First-principles data

When Sc substituting for Ir in IrSn2 in Fm-3m (1 in 8) is calculated with DFT-HSE06, the density of states N(E) averaged over approximately EF ± 0.4 eV is 0.355 states/eV per atom. When orthorhombic ZrCoGa2 in Cmcm is calculated with DFT-PBEsol, the density of states N(E) averaged over approximately EF ± 0.4 eV is 0.593 states/eV per atom. When tetragonal Y4Cu3Zn in P4/mmm is calculated with DFT-r2SCAN, the density of states N(E) averaged over approximately EF ± 0.4 eV is 0.647 states/eV per atom. When trigonal Co2AlSi2 in P-3m1 is calculated with HSEsol, the density of states N(E) averaged over approximately EF ± 0.4 eV is 0.236 states/eV per atom. We ran DFT-PBEsol on Pd substituting for Ni (site 2 of 3) in Mn2Pt3Ni5 in P4/mmm (10% Pd) and found that its density of states N(E) averaged over approximately EF ± 0.4 eV is 1.316 states/eV per atom, its spin polarization around the Fermi energy is -8.89 %, its total magnetic moment per cell is 20 μ_B and its maximum spin magnetic moment on a single atom is 3.405 μ_B. We ran DFT (LDA) on Co_{Pd} (next to 2 Al, 7 Pd and 4 Sc) in orthorhombic Sc2Pd5Al in Pbam (substituted fraction x = 1/20) and found that its density of states N(E) averaged over approximately EF ± 0.4 eV is 0.518 states/eV per atom. When O_{C} in trigonal discandium carbide (Sc2C) in P-3m1 (substituted fraction x = 1/9) is calculated with optPBE-vdW, the density of states N(E) averaged over approximately EF ± 0.4 eV is 0.880 states/eV per atom. When CoNiCu5 in C2/c is calculated with DFT-r2SCAN, the density of states N(E) averaged over approximately EF ± 0.4 eV is 0.512 states/eV per atom, the spin polarization around the Fermi energy is -31.14 % and the maximum spin magnetic moment on a single atom is 1.904 μ_B. We ran DFT-PBEsol on Ga_{In} (8-fold site) in monoclinic La3Zn8In3 in C2/m (substituted fraction x = 1/6) and found that its density of states N(E) averaged over approximately EF ± 0.4 eV is 0.530 states/eV per atom. When neutral Vac_{Mg} in orthorhombic MgSc3Au2 in Pmc21 (24-atom host supercell) is calculated with TASK, the density of states N(E) averaged over approximately EF ± 0.4 eV is 0.650 states/eV per atom. We ran N12 on neutral Vac_{La} in tetragonal LaNiAgSi2 in P4/nmm (30-atom host supercell) and found that its density of states N(E) averaged over approximately EF ± 0.4 eV is 0.479 states/eV per atom. When W substituting for Ag in Ag in Fm-3m (1 in 27) is calculated with r2SCAN+SOC (remark: doubtful), the density of states N(E) averaged over approximately EF ± 0.4 eV is 0.417 states/eV per atom. When As_{Si} (site 1 of 2) in tetragonal CaLaAg4Si4 in P4/mmm (substituted fraction x = 1/16) is calculated with SCAN+rVV10, the density of states N(E) averaged over approximately EF ± 0.4 eV is 0.256 states/eV per atom. When Te_{Cl} in cubic Rb2NbCl6 in Fm-3m (substituted fraction x = 1/24) is calculated with SOGGA, the density of states N(E) averaged over approximately EF ± 0.4 eV is 0.697 states/eV per atom. We ran DFT-HSE06 on Co_{Si} (site 1 of 3) in orthorhombic pentaniobium trisilicide (Nb5Si3) in Fmmm (substituted fraction x = 1/12) and found that its density of states N(E) averaged over approximately EF ± 0.4 eV is 0.327 states/eV per atom. We ran HISS on Zn_{Mg} in rhombohedral Ba2MgAu in R3m (substituted fraction x = 1/7) and found that its density of states N(E) averaged over approximately EF ± 0.4 eV is 0.795 states/eV per atom.